DFT results

Formula & Symmetry & Case & Functional & Magnetic moment [Bohr magnetons per atom] \\
\hline
AuV3 & #223 & on the lattice of V3Co & DFT-PBEsol & 0.00 \\